Ga3Al4PAs6 [Cm], (100)-plane biaxial strain: +1%
functional: DFT (PBE)
maximum distance from As to its first-shell neighbors: 2.509 Å
out-of-plane strain normal to (100): -0.489 %

Cu2As2O7 [C2], (100)-plane biaxial strain: -1%
functional: DFT (PBE)
remark: not the ground state
maximum distance from As to its first-shell neighbors: 1.765 Å
out-of-plane strain normal to (100): 0.650 %

In3Al3P2As4 [Cm], (010)-plane biaxial strain: +0.8%
functional: DFT (PBEsol)
maximum distance from As to its first-shell neighbors: 2.638 Å
out-of-plane strain normal to (010): -0.526 %

AlGaPAs [Pmc2_1], under 1.5 GPa
functional: DFT (PBEsol)
maximum distance from As to its first-shell neighbors: 2.438 Å
change in cell volume: -1.826 %

CsKCr4As4 [C2/m], under 2 GPa
functional: DFT (PBE)
maximum distance from As to its first-shell neighbors: 2.486 Å
change in cell volume: -3.562 %

Sn4AsF4Cl [Cm], at 4.5 GPa
functional: rev-vdW-DF2
maximum distance from As to its first-shell neighbors: 2.750 Å
change in cell volume: -13.20 %

NbAs2 [C2/m], +0.5% strain applied along the [100] axis
functional: DFT (PBEsol)
maximum distance from As to its first-shell neighbors: 3.055 Å
strain averaged over the two transverse directions: -0.100 %

WMoP2As2 [Cm], (100)-plane biaxial strain: +1%
functional: r2SCAN meta-GGA
maximum distance from As to its first-shell neighbors: 2.626 Å
out-of-plane strain normal to (100): -0.497 %

InGa3N2As2 [Pm], under 4 GPa
functional: DFT (PBE)
maximum distance from As to its first-shell neighbors: 2.622 Å
change in cell volume: -4.309 %

Ga3Al2As2Sb3 [Imm2]
functional: DFT (PBEsol)
maximum distance from As to its first-shell neighbors: 2.515 Å

Ba2Al4AsP3 [P21], -1.5% uniaxial strain along [100]
functional: DFT (PBE)
maximum distance from As to its first-shell neighbors: 2.571 Å
strain averaged over the two transverse directions: 0.567 %

InGaPAs [Pmm2]
functional: DFT (PBE)
maximum distance from As to its first-shell neighbors: 2.634 Å

Ga2AlAs3 [Imm2]
functional: DFT (PBEsol)
maximum distance from As to its first-shell neighbors: 2.459 Å

In2Ga3AsN4 [P1], +1.6% strain applied along the [001] axis
functional: DFT (PBEsol)
maximum distance from As to its first-shell neighbors: 2.519 Å
strain averaged over the two transverse directions: -0.431 %

Ni4As3Bi [Pmm2], -0.5% uniaxial strain along [100]
functional: DFT (PBE)
maximum distance from As to its first-shell neighbors: 2.770 Å
strain averaged over the two transverse directions: 0.202 %

B3PAs2 [Imm2], (100)-plane biaxial strain: +2.4%
functional: r2SCAN meta-GGA
maximum distance from As to its first-shell neighbors: 2.123 Å
out-of-plane strain normal to (100): -0.520 %